DFT results

[HSE03] CaAuF₄ in I4/mcm, no. 140, neutral Ca-on-Au antisite defect, periodic cell with 24 atoms (remark: doubtful: the average over energy may be far from the value at the Fermi level itself, and can even change the other way): density of states N(E) averaged over approximately EF ± 0.4 eV = 0.328 states/eV per atom